{"formula": "W2B2C", "sg": "Imm2", "xc": "revTPSS", "density of states within about 0.4 eV of the Fermi level [states/eV per atom]": 0.390}
{"formula": "Cu₁₁Ga₃", "sg": "Pm", "case": "substitutional Si impurity at the Ga site (site 1 of 2), 1/6 substitution", "xc": "HSE06 hybrid DFT", "density of states within about 0.4 eV of the Fermi level [states/eV per atom]": 0.235}
{"formula": "Ag₂MnSnS₄", "sg": "I4̄", "case": "substitutional Pb impurity at the Sn site, 1/4 substitution", "xc": "GGA-PBEsol", "net spin moment of the cell [μB]": 0.000, "largest spin moment on one atom [μB]": 3.878}
{"formula": "BaGa₂B₂O₇", "sg": "Cmcm", "case": "neutral Ga vacancy, 24 atoms per supercell", "xc": "BLYP", "net spin moment of the cell [μB]": 3, "largest spin moment on one atom [μB]": 0.739}
{"formula": "Ta₂Ge(100) surface", "sg": "Pnma", "case": "10.2 Å thick film", "measured": "bulk Ta2Ge (phase not stated): band gap 0 eV (a metal, no gap)", "xc": "HSE06 hybrid DFT", "calculated band gap [eV]": 0.00}
{"formula": "In(112̄0) surface", "sg": "P6₃/m", "case": "8.8 Å thick film", "measured": "In (I4/mmm): mean surface energy 0.63 J/m² (generally measured just below melting point)", "xc": "PET-OMat-S (machine-learned potential)", "surface energy [J/m2]": 0.25}
{"formula": "RbO₄I", "sg": "I4₁/a", "xc": "HSEsol", "calculated smallest direct gap [eV]": 4.653}
{"formula": "Ba3NiN2O", "sg": "P4/mmm", "case": "P substituting for N, 1 in 8", "xc": "GGA-PBEsol", "remark": "doubtful: the cells may be in different spin or electronic states, so their differences needn't come from the stated change", "density of states within about 0.4 eV of the Fermi level [states/eV per atom]": 0.305, "spin polarisation near the Fermi level [%]": 8.96, "net spin moment of the cell [μB]": 3.973}
{"formula": "Rb3TeF", "sg": "Pm-3m", "xc": "HSE06 hybrid DFT", "calculated band gap [eV]": 2.97}
{"formula": "Pt₃TeS₄Se", "sg": "R3", "xc": "SevenNet-l3i5 (machine-learned potential)", "remark": "doubtful: it includes the strain energy of another functional's geometry", "formation energy [eV/atom]": -0.32}
{"formula": "Ti₃Ir₂NiGa₃(101̄0) surface", "sg": "P6̄2m", "case": "18.4 Å thick film", "xc": "MACE-MPA-0 (machine-learned potential)", "surface energy [J/m2]": 2.12}
{"formula": "Mn₃Ga₂Al₂(100) surface", "sg": "C2/m", "case": "12.1 Å thick film", "xc": "HISS", "density of states within about 0.2 eV of the Fermi level [states/eV per atom]": 0.344, "spin polarisation near the Fermi level [%]": -35.46, "largest spin moment on one atom [μB]": 4.209}
{"formula": "Hf3AlN2", "sg": "P63/mmc", "case": "neutral Al-on-Hf antisite (6-fold site), 48-atom cell", "xc": "GGA-PBEsol", "density of states within about 0.4 eV of the Fermi level [states/eV per atom]": 0.396}
{"formula": "Ti5VAu2", "sg": "P-4m2", "xc": "vdW-DF-C09", "density of states within about 0.4 eV of the Fermi level [states/eV per atom]": 0.997}
{"formula": "MgIn₂Ga₂", "sg": "P4/mbm", "case": "substitutional Hg impurity at the In site, 1/12 substitution", "xc": "AM05", "density of states within about 0.4 eV of the Fermi level [states/eV per atom]": 0.438}
{"formula": "In₅N₄P(112̄0) surface", "sg": "R3m", "case": "5.4 Å thick film", "xc": "DFT-LDA", "calculated band gap [eV]": 0.46}
{"formula": "Sr₂In₄O₇N", "sg": "P1", "case": "two solute atoms near each other", "xc": "rev-vdW-DF2", "net spin moment of the cell [μB]": 2, "largest spin moment on one atom [μB]": 0.566}
{"formula": "TaMoAs₂(101̄0) surface", "sg": "P3̄m1", "case": "5.7 Å thick film", "xc": "HISS+SOC", "remark": "doubtful: it includes the strain energy of another functional's geometry", "surface energy [J/m2]": 1.31}
{"formula": "FrRbCu2Te2", "sg": "Cm", "case": "(010) surface, 6.5 Å film", "xc": "r2SCAN meta-GGA", "electron affinity [eV]": 2.07}
{"formula": "CdGeO3", "sg": "C2/c", "xc": "N12-SX", "calculated smallest direct gap [eV]": 3.571}
{"formula": "BaBi₂O₆(101̄1) surface", "sg": "P3̄1m", "case": "14.8 Å thick film", "xc": "mBEEF", "remark": "doubtful: it includes the strain energy of another functional's geometry", "surface energy [J/m2]": 0.65}
{"formula": "MgPt3Ga3", "sg": "R-3", "case": "(10-11) surface, 11.0 Å film", "xc": "r2SCAN meta-GGA", "surface energy [J/m2]": 1.30}
{"formula": "Cs2Zn3S4", "sg": "Ibam", "case": "Ga substituting for Zn (site 2 of 2), 1 in 12", "xc": "r2SCAN meta-GGA", "lattice constant a [Å]": 5.899, "lattice constant b [Å]": 11.31, "lattice constant c [Å]": 14.05, "mean distance from the doped site to its 4 nearest neighbours [Å]": 2.515, "change in volume per atom [%]": 1.166}
{"formula": "Cd3HgS4", "sg": "P-43m", "case": "Al substituting for Hg, 1 in 4", "xc": "DFT-LDA", "calculated widest gap near the Fermi level [eV]": 0.801, "calculated gap between filled and empty levels [eV]": 0.000}